Calculated properties

thermal ALD of NiSi on Ni/Si-terminated NiSi(010) (axes b < a < c) from Ni(CO)4, then SiH3CH3, doses: 10 Pa for 2 s then 100 Pa for 10 s, with 5 s purges by a mean-field microkinetic model on r2SCAN+rVV10//rev-vdW-DF2 (worse than guessing on published processes) (remark: this model missed its lab check; growth from the precursor alone may be false; the model has no sink for the precursor's carbon, so any that stays limits growth; saturation is unsure, as dense layers rebuild the surface; no growth of NiSi, with solid C favoured; that may be false, as this functional puts deposition too far uphill; a gap in growth may be false, as a full layer can jam in the model) -> net Ni growth per cycle (100 °C) 0.056 atoms/nm², net Si growth per cycle (100 °C) 0.054 atoms/nm², net Ni growth per cycle (200 °C) 0.00 atoms/nm², net Si growth per cycle (200 °C) 0.00 atoms/nm², net Ni growth per cycle (300 °C) 0.00 atoms/nm², net Si growth per cycle (300 °C) 0.00 atoms/nm²